Simulation summary

When aluminum-site silicon (Si_Al) in CuAu-ordered Ga0.5Al0.5As [P-4m2] (atomically ordered alloy, each species in equilibrium with its pure elemental phase) is calculated with rev-vdW-DF2 with HSE06 band edges (remark: not checked against measurements), the formation energy with Fermi level in mid gap is 1.20 eV and the most stable charge with Fermi level in mid gap is 1 e.